Computed values

| Formula | Symmetry | System | Theory | Remark | Change in work of separation per Y solute atom vs. the undoped crystal, without surface relaxation [eV] | σ_max of the rigid traction–separation curve (estimated at the r²SCAN peak position) [GPa] | Relative change in cohesive strength vs. the pure crystal (estimated at the r2SCAN peak-stress separation) [%] |
|---|---|---|---|---|---|---|---|
| Mo | Im-3m | cleavage through a sheet of Y on Mo sites in the (100) plane, 2.52 Y per nm² or 1 per 4 primitive cells of the plane, neutral cell, cut between atomic planes 1.58 Å apart | RPBE on rescaled r²SCAN geometries | not checked against measurements; may be of another magnetic state | -2.47 | 30.8 | -17.0 |